DFT results

r²SCAN, averaged at 300 K, over all directions gives cubic PbTiO3 [Pm-3m] a mean hole effective mass mh* of 0.49 m_e.
r²SCAN, averaged at 300 K, over all directions gives BaMg2O3 [Immm, No. 71] a mean hole effective mass mh* of 1.16 m_e.